Relaxed structures from a DFT study of an O vacancy in amorphous Ga-Zn oxide (Ga:Zn = 1:5)

They can include metastable forms and reference structures, such as a clean host or a free molecule. Learned potentials proposed many of the starting structures, and made any amorphous part.

A periodic cell (Ga12O77Zn60, charge +2), relaxed in r2SCAN:
149
Lattice="12.428 0 0 0 12.428 0 0 0 12.428" pbc="T T T"
O 5.928 7.663 0.206
Zn 4.916 9.311 0.295
O 3.115 3.688 0.408
O 0.15 8.138 0.409
O 6.224 3.585 0.618
Zn 2.752 11.586 0.57
O 9.811 3.454 0.727
Zn 5.945 5.655 0.657
O 0.733 11.545 0.685
Zn 6.701 12.09 0.761
Zn 7.713 7.772 0.946
Zn 8.005 2.703 1.125
O 8.715 11.755 1.074
O 0.088 4.953 1.376
Zn 9.564 5.371 1.439
Zn 0.286 9.807 1.403
Ga 9.3 10.069 1.363
O 2.543 0.918 1.619
Zn 1.941 4.631 1.61
O 3.805 10.208 1.584
O 7.784 5.972 1.691
O 2.368 6.905 1.661
Zn 4.705 3.547 1.926
Zn 11.321 3.525 2.01
Zn 0.35 6.9 1.972
Zn 0.707 0.53 2.133
O 10.921 9.998 2.138
O 8.1 9.106 2.37
O 5.221 5.369 2.549
Zn 2.791 8.752 2.486
O 6.328 12.318 2.614
Zn 8.371 0.137 2.92
O 12.254 2.161 2.921
O 8.106 2.114 2.957
Zn 3.547 6.123 3.11
Zn 4.913 11.033 3.069
O 1.134 9.48 3.179
O 10.214 4.665 3.265
Zn 3.281 1.102 3.484
O 2.472 4.466 3.506
Zn 6.975 5.565 3.533
O 4.672 2.532 3.585
O 12.125 6.998 3.701
Ga 11.2 10.852 3.716
Zn 6.336 1.596 3.821
O 0.166 12.096 3.835
O 3.652 7.837 3.98
Zn 0.993 3.219 4.122
Ga 7.682 9.025 4.093
O 9.802 12.03 4.063
Zn 11.15 1.099 4.209
Zn 9.014 3.334 4.225
O 3.547 11.79 4.192
O 6.021 9.869 4.31
Zn 1.826 10.994 4.271
Ga 11.242 5.635 4.49
O 7.138 7.272 4.607
Zn 3.601 3.555 4.934
Zn 5.345 8.053 4.861
Zn 0.18 8.439 4.889
O 7.588 4.386 4.969
O 2.258 2.027 5.051
O 11.321 9.878 5.238
O 6.997 0.64 5.356
O 12.385 4.356 5.36
O 10.125 2.137 5.455
Zn 6.449 11.311 5.536
Zn 2.753 8.134 5.703
O 8.579 9.254 5.67
O 10.367 6.479 5.829
O 1.801 9.854 5.885
Zn 8.627 7.229 5.975
Zn 8.666 0.996 6.259
O 1.197 7.196 6.308
Ga 9.927 10.299 6.372
Zn 1.308 5.246 6.525
Zn 11.404 3.085 6.649
O 4.455 7.662 6.552
O 3.393 4.5 6.697
Zn 1.906 1.342 6.793
Zn 7.721 4.246 6.861
Zn 4.765 5.901 7.237
O 5.999 10.619 7.248
O 9.03 11.717 7.232
O 9.866 4.104 7.528
Ga 1.839 10.53 7.542
Zn 10.637 5.857 7.635
O 7.898 2.327 7.727
O 0.58 2.619 7.737
Zn 5.013 9.048 7.834
O 8.818 6.937 7.95
O 10.719 9.734 7.945
Zn 4.691 11.984 7.909
O 1.318 12.25 7.934
O 6.437 5.295 7.952
O 3.618 1.233 8.063
Zn 3.554 3.163 8.224
O 0.099 5.641 8.241
Zn 0.703 7.449 8.201
O 3.538 10.368 8.327
Zn 7.467 10.979 8.568
Ga 9.408 2.813 8.743
O 10.592 1.432 8.771
O 1.164 9.24 8.844
Zn 6.567 1.628 8.855
Ga 7.221 7.126 8.947
Zn 9.585 8.478 8.923
O 5.407 7.587 9.049
Zn 10.054 12.008 8.982
Zn 0.062 1.149 9.054
Zn 0.689 3.998 9.278
O 7.756 9.006 9.334
O 6.033 12.322 9.31
Ga 11.89 9.822 9.405
Zn 2.596 0.403 9.629
O 2.617 3.879 9.676
Zn 6.141 4.779 9.906
O 5.773 2.935 9.981
O 11.787 11.528 9.954
O 11.169 8.269 10.066
Zn 2.905 9.746 10.099
O 8.656 11.48 10.218
O 9.098 3.427 10.447
O 7.48 6.09 10.478
O 1.31 1.268 10.785
O 11.91 3.774 10.783
Zn 4.968 7.352 10.897
Zn 9.103 5.312 10.963
O 3.131 11.452 10.988
Zn 5.057 11.954 10.953
Zn 7.815 9.893 11.088
Ga 3.061 4.742 11.227
O 4.763 5.445 11.251
O 1.616 5.883 11.332
O 3.45 8.522 11.419
Ga 10.542 2.821 11.513
Zn 12.367 0.028 11.603
Zn 9.022 0.227 11.715
Ga 5.893 2.324 11.716
O 10.74 1.065 11.877
O 4.517 1.156 11.928
Zn 12.254 5.32 11.87
Zn 10.823 7.981 11.931
O 6.173 10.652 11.96
O 7.4 1.305 12.208
Zn 2.665 1.824 12.243
O 10.373 6.077 12.166
Zn 1.992 7.542 12.216
O 9.075 8.919 12.331

A periodic cell (Ga12O77Zn60, charge +2), relaxed in HSE06:
149
Lattice="12.428 0 0 0 12.428 0 0 0 12.428" pbc="T T T"
O 5.942 7.658 0.177
Zn 4.923 9.301 0.295
O 3.115 3.672 0.352
O 0.129 8.166 0.391
Zn 2.75 11.571 0.617
O 9.8 3.47 0.655
O 6.209 3.596 0.679
Zn 5.924 5.665 0.687
O 0.731 11.526 0.688
Zn 6.714 12.098 0.814
Zn 7.691 7.787 0.995
O 8.727 11.744 1.113
Zn 8.017 2.734 1.158
O 0.011 4.947 1.298
Zn 9.526 5.372 1.396
Zn 0.263 9.805 1.434
Ga 9.298 10.06 1.432
Zn 1.869 4.634 1.461
O 2.524 0.912 1.622
O 3.814 10.174 1.597
O 7.758 5.978 1.717
O 2.308 6.918 1.665
Zn 0.296 6.871 1.915
Zn 11.265 3.522 1.983
Zn 4.63 3.575 1.95
Zn 0.68 0.538 2.104
O 10.918 10.038 2.185
O 8.093 9.101 2.426
Zn 2.778 8.74 2.501
O 5.163 5.395 2.553
O 6.344 12.293 2.668
Zn 8.377 0.153 2.938
O 12.223 2.171 2.877
O 8.102 2.117 2.977
Zn 3.452 6.097 3.126
Zn 4.916 11.006 3.09
O 10.11 4.626 3.244
O 1.13 9.473 3.212
O 2.451 4.377 3.292
Zn 3.267 1.107 3.494
Zn 6.897 5.551 3.543
O 11.872 7.026 3.548
O 4.681 2.517 3.583
Ga 11.188 10.917 3.744
Zn 6.337 1.58 3.845
O 0.165 12.127 3.824
O 3.639 7.813 3.985
Zn 1 3.221 4.063
Ga 7.667 8.99 4.145
O 9.796 12.08 4.103
Zn 11.159 1.145 4.193
O 3.546 11.79 4.156
Zn 8.963 3.33 4.293
Zn 1.805 11.028 4.305
Ga 11.136 5.635 4.423
O 6.021 9.851 4.363
O 7.097 7.242 4.641
Zn 0.068 8.418 4.727
Zn 3.565 3.575 4.837
Zn 5.307 8.038 4.893
O 2.245 2.035 5.035
O 7.423 4.289 4.99
O 12.349 4.405 5.23
O 11.336 9.911 5.227
O 7.02 0.647 5.41
O 10.137 2.146 5.469
Zn 6.449 11.311 5.567
Zn 2.722 8.244 5.668
O 8.598 9.223 5.691
O 10.309 6.466 5.81
Zn 8.56 7.178 6.029
O 1.945 10.001 5.95
O 1.075 7.353 6.109
Zn 8.755 0.903 6.232
O 3.149 4.82 6.215
Zn 1.304 5.382 6.293
Ga 9.967 10.23 6.401
Zn 11.519 3.089 6.58
O 4.4 7.693 6.598
Zn 7.045 3.82 6.755
Zn 2.08 1.52 6.887
Zn 4.485 5.851 7.106
O 6.054 10.623 7.298
O 9.125 11.665 7.286
Zn 10.831 5.829 7.52
O 10.195 4.089 7.602
Ga 1.911 10.632 7.6
O 0.644 2.651 7.711
O 7.945 2.33 7.759
Zn 5 9.065 7.841
O 5.588 4.479 7.903
O 10.829 9.56 7.883
O 8.643 6.94 7.968
Zn 0.762 7.571 8.022
Zn 4.774 12.006 7.979
O 1.404 12.335 8.014
O 3.735 1.253 8.131
O 0.275 5.739 8.133
O 3.597 10.405 8.405
Zn 7.535 10.986 8.6
Ga 9.512 2.858 8.68
Zn 4.222 3.061 8.697
O 10.638 1.432 8.824
O 1.209 9.283 8.84
Zn 9.675 8.36 8.856
Zn 0.119 1.263 9.049
Zn 6.826 1.556 9.071
O 5.484 7.605 9.067
Zn 10.111 12.038 9.058
Zn 0.827 4.074 9.155
Ga 7.285 7.376 9.16
Ga 11.908 9.765 9.404
O 6.11 12.299 9.387
O 7.915 9.108 9.454
O 2.761 3.901 9.6
Zn 2.615 0.396 9.652
Zn 6.075 4.795 9.862
O 11.778 11.442 9.986
O 5.838 2.878 10.068
O 11.184 8.228 10.078
Zn 2.89 9.767 10.138
O 8.681 11.597 10.279
O 9.114 3.382 10.4
O 7.465 6.012 10.383
O 11.933 3.789 10.655
O 1.323 1.273 10.794
Zn 9.096 5.25 10.907
Zn 4.912 7.334 10.897
O 3.148 11.456 11.036
Zn 5.072 11.944 10.998
Ga 3.064 4.726 11.193
O 4.764 5.438 11.248
Zn 7.9 10.025 11.187
Ga 10.592 2.828 11.444
O 1.619 5.848 11.352
O 3.434 8.506 11.425
Zn 12.396 0 11.575
Zn 9.08 0.289 11.811
Ga 5.886 2.316 11.825
Zn 12.208 5.31 11.787
O 10.809 1.1 11.911
Zn 10.797 7.984 11.935
O 4.526 1.141 11.97
O 6.192 10.661 12.018
O 10.32 6.079 12.112
Zn 1.956 7.533 12.209
O 7.407 1.313 12.272
Zn 2.662 1.804 12.259
O 9.079 8.934 12.395

A periodic cell (Ga12O77Zn60, charge +2), relaxed in r2SCAN:
149
Lattice="12.428 0 0 0 12.428 0 0 0 12.428" pbc="T T T"
O 5.814 7.686 0.213
Zn 4.837 9.354 0.242
O 0.083 8.126 0.405
O 3.033 3.72 0.471
Zn 2.657 11.585 0.521
O 6.177 3.599 0.589
Zn 5.879 5.668 0.637
O 0.645 11.551 0.638
O 9.736 3.47 0.727
Zn 6.607 12.122 0.718
Zn 7.603 7.814 0.931
O 8.633 11.774 1.028
Zn 7.936 2.712 1.117
Ga 9.22 10.091 1.319
O 0.047 4.927 1.362
Zn 9.472 5.385 1.42
Zn 0.211 9.816 1.355
O 3.727 10.232 1.546
O 2.451 0.905 1.615
O 2.307 6.865 1.65
Zn 1.904 4.712 1.712
O 7.701 6.005 1.664
Zn 4.674 3.521 1.873
Zn 0.252 6.891 1.94
Zn 11.244 3.547 2.01
Zn 0.598 0.521 2.075
O 10.846 10.015 2.085
O 8.032 9.142 2.349
Zn 2.733 8.76 2.434
O 5.167 5.335 2.54
O 6.253 12.337 2.582
Zn 8.294 0.152 2.871
O 8.035 2.13 2.944
O 12.159 2.144 2.877
Zn 4.848 11.04 3.04
Zn 3.561 6.17 3.088
O 1.076 9.479 3.12
O 10.113 4.683 3.239
Zn 3.188 1.061 3.463
O 4.587 2.496 3.524
Zn 6.935 5.582 3.516
O 12.072 6.977 3.683
Ga 11.106 10.875 3.666
Zn 6.279 1.594 3.809
O 2.337 4.637 3.756
O 0.091 12.098 3.797
O 3.633 7.889 3.929
O 9.727 12.064 4.012
Zn 0.876 3.105 4.128
Ga 7.64 9.079 4.075
Zn 11.07 1.108 4.207
Zn 8.943 3.334 4.232
Zn 1.739 11.001 4.232
O 3.476 11.763 4.18
O 5.972 9.912 4.293
Ga 11.128 5.649 4.477
O 7.099 7.31 4.563
Zn 5.32 8.094 4.829
Zn 0.147 8.474 4.789
Zn 3.619 3.467 4.913
O 7.494 4.381 4.945
O 2.178 2.01 5.055
O 11.249 9.87 5.158
O 6.977 0.655 5.34
O 12.306 4.367 5.281
O 10.095 2.175 5.464
Zn 6.4 11.336 5.538
Zn 1.601 5.312 5.677
Zn 2.764 8.206 5.669
O 8.507 9.329 5.662
O 10.256 6.494 5.806
O 1.696 9.82 5.829
Zn 8.546 7.299 5.958
O 1.237 7.126 6.159
Zn 8.644 1.001 6.261
Ga 9.924 10.287 6.377
O 4.446 7.697 6.52
O 3.434 4.502 6.583
Zn 11.364 3.194 6.672
Zn 1.732 1.369 6.836
Zn 7.67 4.289 6.841
Zn 4.737 5.915 7.177
O 5.957 10.684 7.259
O 9.126 11.754 7.255
O 9.751 4.16 7.494
Ga 1.777 10.518 7.485
O 7.84 2.329 7.714
Zn 10.46 5.952 7.663
O 0.562 2.822 7.774
Zn 4.99 9.088 7.825
O 10.749 9.533 7.834
O 6.378 5.314 7.947
O 8.684 7.002 7.92
Zn 4.58 12.027 7.919
O 1.259 12.207 7.866
O 3.493 1.268 8.044
Zn 0.633 7.485 7.96
Zn 3.405 3.185 8.15
O 3.481 10.357 8.278
O 12.165 5.956 8.513
Zn 7.432 11.069 8.56
Ga 9.317 2.88 8.734
Zn 6.476 1.669 8.82
O 1.104 9.218 8.771
O 10.595 1.592 8.861
Ga 7.12 7.177 8.943
Zn 9.473 8.533 8.929
O 5.306 7.611 9.045
Zn 10.139 12.143 8.997
Zn 0.762 4.504 9.121
O 7.646 9.06 9.315
O 5.939 12.374 9.303
Ga 11.821 9.761 9.364
Zn 2.288 0.332 9.527
Zn 12.393 2.031 9.517
O 2.574 4.015 9.618
Zn 6.069 4.808 9.892
O 5.712 2.966 9.975
Zn 2.813 9.742 10.046
O 11.699 11.431 9.973
O 10.977 8.346 10.132
O 8.626 11.535 10.148
O 9.012 3.518 10.439
O 7.386 6.147 10.478
O 11.879 3.683 10.704
O 1.256 1.318 10.85
Zn 9.022 5.403 10.945
Zn 4.872 7.365 10.892
O 3.006 11.471 10.93
Zn 4.919 11.998 10.909
Zn 7.752 9.96 11.054
Ga 3.002 4.743 11.253
O 4.697 5.456 11.272
O 1.532 5.856 11.317
O 3.345 8.536 11.399
Ga 10.418 2.859 11.508
Zn 12.274 12.424 11.525
Zn 8.96 0.244 11.675
Ga 5.847 2.331 11.688
O 10.675 1.097 11.84
Zn 12.188 5.249 11.843
O 6.081 10.698 11.908
O 4.47 1.174 11.976
Zn 10.735 7.983 11.957
O 7.353 1.328 12.184
O 10.337 6.055 12.159
Zn 1.902 7.529 12.185
Zn 2.619 1.835 12.273
O 8.961 8.928 12.311

A periodic cell (Ga12O77Zn60, charge +2), relaxed in HSE06:
149
Lattice="12.428 0 0 0 12.428 0 0 0 12.428" pbc="T T T"
O 5.818 7.689 0.21
Zn 4.839 9.359 0.227
O 0.084 8.13 0.407
O 3.035 3.72 0.454
Zn 2.653 11.576 0.528
O 6.184 3.603 0.606
Zn 5.882 5.676 0.644
O 0.644 11.542 0.633
O 9.742 3.474 0.715
Zn 6.615 12.129 0.726
Zn 7.6 7.821 0.941
O 8.637 11.765 1.035
Zn 7.946 2.715 1.126
Ga 9.221 10.088 1.335
O 0.042 4.925 1.365
Zn 9.475 5.387 1.426
Zn 0.199 9.816 1.367
O 3.732 10.218 1.545
O 2.444 0.901 1.607
O 2.303 6.86 1.647
Zn 1.902 4.714 1.683
O 7.707 6.012 1.67
Zn 4.684 3.525 1.885
Zn 0.258 6.889 1.939
Zn 11.24 3.542 2.006
Zn 0.594 0.516 2.069
O 10.842 10.02 2.1
Zn 2.742 8.753 2.442
O 8.036 9.142 2.36
O 5.163 5.339 2.541
O 6.256 12.328 2.588
Zn 8.297 0.153 2.873
O 8.039 2.125 2.948
O 12.156 2.142 2.875
Zn 4.85 11.034 3.044
Zn 3.551 6.165 3.087
O 1.082 9.464 3.121
O 10.113 4.673 3.238
Zn 3.189 1.057 3.456
O 4.592 2.486 3.525
Zn 6.934 5.586 3.519
O 2.333 4.626 3.728
O 12.021 6.986 3.66
Ga 11.109 10.879 3.674
Zn 6.284 1.581 3.816
O 0.094 12.092 3.789
O 3.64 7.878 3.931
O 9.735 12.063 4.006
Zn 0.873 3.114 4.117
Ga 7.638 9.069 4.078
Zn 11.067 1.105 4.196
Zn 8.941 3.331 4.239
Zn 1.734 10.992 4.24
O 3.47 11.759 4.165
O 5.982 9.909 4.298
Ga 11.12 5.648 4.469
O 7.094 7.312 4.57
Zn 5.318 8.103 4.838
Zn 0.133 8.467 4.766
Zn 3.598 3.456 4.896
O 7.487 4.372 4.944
O 2.164 2.006 5.045
O 11.259 9.881 5.165
O 6.987 0.644 5.345
O 12.304 4.375 5.27
O 10.103 2.169 5.464
O 8.522 9.33 5.649
Zn 6.42 11.322 5.551
Zn 1.595 5.305 5.689
Zn 2.762 8.204 5.662
O 10.24 6.479 5.796
O 1.718 9.826 5.839
Zn 8.546 7.307 5.964
O 1.225 7.132 6.129
Zn 8.654 0.992 6.265
Ga 9.933 10.281 6.38
O 4.44 7.699 6.525
O 3.405 4.512 6.557
Zn 11.369 3.201 6.668
Zn 1.723 1.357 6.828
Zn 7.633 4.253 6.839
Zn 4.732 5.911 7.161
O 5.96 10.681 7.267
O 9.141 11.743 7.255
O 9.757 4.149 7.495
Ga 1.782 10.515 7.49
Zn 10.448 5.941 7.647
O 7.846 2.32 7.723
O 0.571 2.825 7.769
Zn 4.98 9.089 7.829
O 10.761 9.522 7.829
O 6.342 5.272 7.935
O 8.666 7.008 7.925
Zn 0.625 7.497 7.928
Zn 4.58 12.027 7.921
O 1.262 12.198 7.863
O 3.485 1.278 8.035
Zn 3.341 3.197 8.121
O 3.48 10.361 8.286
O 12.159 5.972 8.491
Zn 7.43 11.075 8.572
Ga 9.323 2.877 8.729
Zn 6.473 1.687 8.841
O 1.103 9.22 8.768
O 10.595 1.593 8.873
Zn 9.486 8.53 8.922
Ga 7.135 7.213 8.978
Zn 10.143 12.143 9.002
O 5.331 7.624 9.052
Zn 0.743 4.533 9.153
O 7.669 9.074 9.335
O 5.934 12.384 9.293
Ga 11.824 9.759 9.36
Zn 2.289 0.336 9.52
Zn 12.397 2.039 9.506
O 2.569 4.045 9.606
Zn 6.055 4.82 9.875
O 5.745 2.971 10.011
O 11.7 11.422 9.971
O 10.98 8.357 10.135
Zn 2.807 9.755 10.054
O 8.625 11.556 10.157
O 9.028 3.513 10.431
O 7.391 6.144 10.472
O 11.88 3.689 10.703
O 1.258 1.319 10.84
Zn 9.019 5.388 10.944
Zn 4.863 7.361 10.894
O 3.016 11.481 10.93
Zn 4.93 12.01 10.911
Zn 7.771 9.98 11.069
Ga 3.002 4.743 11.246
O 4.691 5.458 11.268
O 1.527 5.845 11.324
O 3.339 8.533 11.392
Ga 10.423 2.856 11.5
Zn 12.281 12.421 11.517
Zn 8.97 0.25 11.694
Ga 5.86 2.337 11.711
O 10.686 1.103 11.845
Zn 12.177 5.247 11.856
O 6.085 10.707 11.913
O 4.489 1.177 11.989
Zn 10.734 7.983 11.954
O 7.362 1.332 12.201
O 10.328 6.059 12.16
Zn 1.894 7.523 12.18
Zn 2.633 1.831 12.271
O 8.966 8.938 12.326
